Task: estimate the DFT-HSE06 result for an O vacancy with 2 neighboring O replaced by 2 N, near the a-HfO2/a-In3GaZn2O8 interface (0.1 Å into the amorphous HfO2 from interface 1) (remark: one site in one model; shallow levels aren't counted; the defect moves or rebonds away from this site; includes a wider rearrangement of the stack).
Answer: most stable defect charge state with the Fermi energy at the amorphous In3GaZn2O8 valence-band edge 4 e and stable charge state with the Fermi level at the conduction band minimum of a-In3GaZn2O8 0.00 e

Q: What does HISS give for O-vacancy defect near the interface of an amorphous Al2O3 film on amorphous In3GaZn2O8 (6.8 Å into the amorphous In3GaZn2O8 from interface 1, at a site bonded to 1 Ga + 1 In + 2 Zn) (remark: one site in one model; shallow levels aren't counted; includes a wider rearrangement of the stack; a lower structure may be missing)?
A: The most stable defect charge state with the Fermi energy at the amorphous In3GaZn2O8 valence-band edge is 2 e and the stable charge state with the Fermi level at the conduction band minimum of a-In3GaZn2O8 is 0.00 e.